Computed values

1. heavily Ti-doped 4H-SiC (P6_3mc) with 6.25% substitution on the C sublattice (3.0×10²¹ cm⁻³), neutral dopant in a periodic supercell, quasi-cubic site with 4 Si neighbors, undoped r2SCAN lattice parameters, Cs site symmetry, without SOC: HSE06 on r2SCAN geometries (remark: not checked against measurements; the structure may be peculiar to so small a cell) calculated mean energy of the second-lowest impurity band in the gap (above the valence band edge) 1.74 eV, calculated bottom of the second-lowest impurity band in the gap (above the valence band edge) 1.65 eV, calculated top of the second-lowest impurity band in the gap (above the valence band edge) 2.06 eV, filling of the second-lowest impurity band in the gap 100 %, share on Ti of the second-lowest impurity band in the gap 47 %, share on Ti's neighbors of the second-lowest impurity band in the gap 24 %
2. 2H-MoTe2 (P63/mmc) with 6.25% of the Te atoms replaced by N (1.6×10²¹ cm⁻³), layered bulk, neutral dopants in a periodic supercell, undoped r2SCAN+rVV10 lattice parameters, without SOC: HSE06 on r2SCAN+rVV10 geometries (remark: not checked against measurements) calculated mean energy of the second-lowest impurity band in the gap (above the valence band edge) 1.51 eV, calculated bottom of the second-lowest impurity band in the gap (above the valence band edge) 1.10 eV, calculated top of the second-lowest impurity band in the gap (above the valence band edge) 1.64 eV, filling of the second-lowest impurity band in the gap 0.0 %, share on N of the second-lowest impurity band in the gap 0.0 %, share on N's neighbors of the second-lowest impurity band in the gap 79 %
3. Ru-doped 2H-WSe2 (P63/mmc) with 4.17% of W sites substituted (6.7×10²⁰ cm⁻³), bulk, supercell with neutral dopants, fixed undoped r2SCAN+rVV10 lattice, Wyckoff site symmetry mm2, spin-orbit coupling omitted: TASK on r2SCAN+rVV10 geometries (remark: not checked against measurements; another form is close in energy, and other methods may prefer it) calculated mean energy of the second-lowest impurity band in the gap (above the valence band edge) 1.27 eV, calculated bottom of the second-lowest impurity band in the gap (above the valence band edge) 1.12 eV, calculated top of the second-lowest impurity band in the gap (above the valence band edge) 1.34 eV, filling of the second-lowest impurity band in the gap 0.0 %, share on Ru of the second-lowest impurity band in the gap 26 %, share on Ru's neighbors of the second-lowest impurity band in the gap 13 %
4. P42/mnm SnO2 with [Se_O] = 1.7×10²¹ cm⁻³ (3.12% of O sites), supercell with periodic neutral dopants, lattice constants from r2SCAN for the undoped host, m site, no spin-orbit: LAK on r2SCAN geometries (remark: not checked against measurements; another form is close in energy, and other methods may prefer it) calculated mean energy of the second-lowest impurity band in the gap (above the valence band edge) 0.75 eV, calculated bottom of the second-lowest impurity band in the gap (above the valence band edge) 0.72 eV, calculated top of the second-lowest impurity band in the gap (above the valence band edge) 0.79 eV, filling of the second-lowest impurity band in the gap 100 %, share on Se of the second-lowest impurity band in the gap 45 %, share on Se's neighbors of the second-lowest impurity band in the gap 5 %